Calculated properties

## rutile GeO<sub>2</sub> (P4<sub>2</sub>/mnm, No. 136), Tc atom occupying a Ge lattice site (Tc<sub>Ge</sub>), μ<sub>tot</sub>(q = +2) = 1 μB, μ<sub>tot</sub>(q = +1) = 2 μB
DFT (r2SCAN) results
remark: such barriers missed their lab check, and real ones can be far lower
classical electron capture barrier at charge +2 from the configuration coordinate diagram: 1.05 eV
Marcus barrier for conduction-band electron capture by the +2 charge state: 1.18 eV
classical h⁺ capture barrier (CCD curve crossing, q<sub>initial</sub> = +1): 0.14 eV
Marcus barrier height for hole trapping at the defect with charge +1: 0.14 eV

## diamond (C), Cu interstitial (Cu<sub>i</sub>), net charge +1 e
HSE06 (partly with r2SCAN force constants) + T-matrix results
remark: not checked against measurements; from a small supercell, whose images affect the defect strongly
f<sub>res</sub>,min from the phonon scattering phase shifts, sharp or broad resonance: 3.1 THz

## 4H-SiC (P63mc), P on C's site next to Sc on Si's site, 4H polytype, charge +1, spin 1/2, on the quasi-cubic site of C and the quasi-cubic site of Si, about Cs symmetry, nucleus: Sc with 4 C at 2.07 to 2.37 Å and 1 P at 2.43 Å, part of the defect, 2.14 Å from the atom with the most spin
hybrid DFT (HSE06) results
remark: transition-metal guests' couplings missed their lab check
Fermi contact hyperfine coupling of ⁴⁵Sc: 46.4 MHz
⁴⁵Sc dipolar hyperfine coupling constant T (A<sub>∥</sub> = a<sub>iso</sub> + 2T): 32.4 MHz

## Ir(CH<sub>2</sub>CHCH<sub>2</sub>)<sub>3</sub>* + H* → Ir(CH<sub>2</sub>CHCH<sub>2</sub>)<sub>2</sub>* + CH<sub>3</sub>CHCH<sub>2</sub>* step on the (100) surface of Ir
optB88-vdW//rev-vdW-DF2 results
remark: this method puts whole depositions too far uphill
energy change of the surface reaction, each species adsorbed on its own: -3.58 eV

## ZrB<sub>2</sub> (P6/mmm, No. 191), Y impurity, chemical potentials bounded by the elemental phases or spontaneous vacancy formation, competing compounds not considered
DFT (r2SCAN) results
remark: this method missed its lab check; may not be converged with the cell's size; this route is in doubt
equilibrium E<sub>a</sub> for Zr-vacancy-assisted diffusion from the ground-state site, Zr-rich: 11.35 eV
activation energy for Zr-vacancy-mediated diffusion at equilibrium under B-rich conditions, referenced to the most stable site: 8.15 eV

## bixbyite In<sub>2</sub>O<sub>3</sub>, complex formed by an Al atom occupying an In lattice site and a Mo atom occupying an In lattice site (Al<sub>In</sub>–Mo<sub>In</sub>), charge +2, spin 1/2, on the In site with 6 O at a mean 2.18 Å and the In site with 6 O at a mean 2.19 Å, about C1 symmetry, nucleus: In with 6 O at 2.11 to 2.27 Å, 3.34 Å from the atom with the most spin
hybrid DFT (HSE06) results
remark: the isotropic part lacks core polarization
smallest-magnitude principal value of the ¹¹⁵In hyperfine tensor: 215 MHz
indium-115 hyperfine tensor eigenvalue with the second-largest absolute value: 215 MHz
¹¹⁵In hyperfine A-tensor eigenvalue with the largest absolute value: 229 MHz

## parallel bilayer of H-WTe2 on SnS2 in AbC AbA stacking, stacking listed bottom to top, anions in uppercase, layers strained to a common in-plane lattice constant
rev-vdW-DF2 with spin-orbit coupling results
remark: not checked against measurements; rough, as the gap is nearly or fully closed
absolute K-point VBM position (referenced to the vacuum above): -4.691 eV
layer-projected weight of the valence band maximum (VBM) on layer 1 from the bottom: 1 %
layer-projected weight of the valence band maximum (VBM) on layer 2 from the bottom: 99 %
CBM energy at the M point referenced to the top-surface vacuum level: -4.844 eV
fraction of the CBM probability density in layer 1 from the bottom: 88 %
fraction of the CBM probability density in layer 2 from the bottom: 12 %

## a-Al<sub>2</sub>O<sub>3</sub> (7.2 OH/nm²), surface Al atom (bonded to 5 O, and to O of the adsorbate; 1.9 Å below the adsorbate-free surface's top heavy atom) beside intact adsorbed Si(OEt)4, areal coverage of 0.45 per square nanometer
HSE06 ΔSCF on r2SCAN+rVV10 geometries results
remark: its lab check passed, but had no case like this; one small patch, and a learned potential made the glass; the surface is metastable, as it has a lower form
Al 2p3/2 BE shift from the substrate signal: 0.78 eV